{"compound": "Ba2Ag2SeTeH2", "space_group": "P4mm", "method": "PBEsol", "electron effective mass [electron masses]": 0.21}
{"compound": "beta-ZrSi", "space_group": "Cmcm", "method": "PET-OMAD-S (machine-learned potential)", "formation energy [eV per atom]": -1.03, "measured": "ZrSi (FeB type, Pnma): formation enthalpy -37 kcal/mol (298 K)"}
{"compound": "tetragonal zircon BVO", "system": "-0.8% [100] uniaxial strain", "method": "MACE-MPA-0 (machine-learned potential)", "energy relative to the unstrained cell [meV/atom]": 0.492, "uniaxial stress, positive in tension [GPa]": -1.339}
{"compound": "Ga3AlP4", "space_group": "P-4m2", "system": "on the lattice of Ga3AlAs4", "method": "DD-r²SCANH+SOC", "calculated smallest direct gap [eV]": 2.156}